| crystal | space group | functional | field gradient Vzz (Co) [×10²¹ V/m²] | field gradient's asymmetry (Co) | quadrupole coupling size (Co) [MHz] | highest NQR line (Co) [MHz] | field gradient Vzz (Pd) [×10²¹ V/m²] | field gradient's asymmetry (Pd) |
|---|---|---|---|---|---|---|---|---|
| CoPdSb<sub>6</sub> | C2/m | r²SCAN+rVV10 | -1.89 | 0.47 | 19.2 | 4.01 | -1.82 | 0.61 |